Crystal; Space group; Theory; Optical anisotropy Δn; n
AcOBr; P4/nmm, No. 129; r2SCAN, of the electrons alone, at long wavelengths; 0.031; 2.031
PbZrS₃; Pnma, No. 62; r2SCAN, of the electrons alone, at long wavelengths; 0.256; 2.906